Computed values

| Formula | Space group | Case | Theory | Remark | Result | measured |
|---|---|---|---|---|---|---|
| rhombohedral Rb2CaHgF6 | No. 146 | - | r2SCAN | - | formation enthalpy -2.90 eV/atom | - |
| Bi8Ga15IrO36 | P2 | - | r2SCANh | - | net magnetic moment μ 0.00 μ_B/atom | - |
| orthorhombic GdTiTaO6 | No. 19 | - | r2SCAN | - | G 96 GPa; Young's modulus E 247 GPa | - |
| CsKAgNbS4 | C2/c | - | r2SCAN+rVV10 | - | density ρ 3.56 g/cm^3; E_hull (compound itself excluded from the hull) -2 meV per atom; cohesive energy (E_coh) 4.18 eV/atom | - |
| trigonal RbPa2P3 (0001) | No. 164 | a different cut | r2SCAN | - | surface energy σ 0.79 J m⁻² | - |
| VWMn2Si8 | Pmmm | - | r2SCAN | - | net magnetic moment μ 0.00 μ_B/atom | - |
| orthorhombic MgFeTa4O12 | No. 65 | - | r2SCAN | - | formation enthalpy -2.94 eV/atom | - |
| L12 ScAl3 | Pm-3m | - | r2SCAN | - | γ (most stable face and termination) 1.35 J m⁻²; Φ (lowest-energy face, lowest-energy termination) 4.39 eV | - |
| cubic Cu3AsS4 | No. 215 | - | r2SCAN | - | density ρ 4.50 g/cm^3; E_hull (compound itself excluded from the hull) 37 meV per atom; cohesive energy (E_coh) 3.57 eV/atom; density of states at the Fermi level 0.24 per eV per atom | Cu3AsS4 (enargite, Pmn21): density 4.463 g/cm³ (299 K) |
| Mg11Zn4ScS16 | I4/mmm | - | PBEsol | - | G 50 GPa; Young's modulus E 124 GPa | - |
| rhombohedral ScSb3Te6 | No. 166 | - | r2SCAN+rVV10 | - | net magnetic moment μ 0.00 μ_B/atom | - |
| orthorhombic CsCuHfS3 | No. 63 | - | r2SCAN | - | formation enthalpy -1.49 eV/atom | - |
| ScNiAs | Pnma | - | r2SCAN | - | calculated E_g 0.00 eV | - |
| rhombohedral CsRbAg | No. 160 | - | r2SCAN+rVV10 | the magnetic order is undecided | maximum magnetic moment on an individual atom 0.03 μ_B; saturation magnetisation μ_0M_s 0.03 T; magnitude of the spin polarization at the Fermi level 2 % | - |
| β-MoGe2 | I4/mmm | (001) surface, slab: large | RPBE | - | DFT (RPBE) adsorption energy for C* 2.29 eV; DFT (RPBE) adsorption energy for O* 0.72 eV; RPBE adsorption energy difference E_ads(C) − E_ads(O) 1.58 eV | - |
| hexagonal LiBC | No. 187 | - | r2SCAN | - | V/N 7.7 Å³ per atom | - |